Computed values

[r2SCAN+rVV10] C18H22CuN4O8S2 (space group P-1): elastic constant (C45) = 4.2 GPa, elastic constant (C46) = -2.0 GPa, elastic constant (C56) = -9.0 GPa
[r2SCAN+U] Li7W5O16 (space group P1): energy of formation = -2.23 eV/atom
[DFT-r2SCAN] RuIrGe2 (space group Pmc2_1): mean Bader charge (Ru) = -0.27 e, mean Bader charge (Ir) = -0.61 e, mean Bader charge (Ge) = 0.44 e
[r2SCAN+rVV10] Rb4CaCd3Br12 (space group Im-3m): mean Bader charge (Rb) = 0.89 e, mean Bader charge (Ca) = 1.53 e, mean Bader charge (Cd) = 1.11 e, mean Bader charge (Br) = -0.70 e
[DFT-r2SCAN] Ag2ZnGeS4 (space group Pmn21): gap slope with pressure = 43.5 meV/GPa, theoretical gap slope with log volume = -2.77 eV, theoretical least direct gap slope with log volume = -2.77 eV, hydrostatic bulk modulus = 63.6 GPa
[DFT-HSE06] YAgSnSe3 (space group Cmcm): theoretical band gap = 1.45 eV
[r2SCAN+U+rVV10] Cu2FeCl6 (space group P-1): mean electron mass = 11.00 m_e
[DFT-r2SCAN] Ca4CuAgN2 (space group Amm2): volume = 19.6 Å³/atom